First-principles data

orthorhombic Mo₃NbSe₈ (space group #25), (001)-plane biaxial strain: -2.25%
functional: LAK
remark: doubtful
density of states within about 0.4 eV of the Fermi level: 0.248 states/eV per atom

cubic copper (space group #225)
functional: PET-OMat-S (machine-learned potential)
bulk modulus: 145 GPa
measured: bulk modulus 137.8 GPa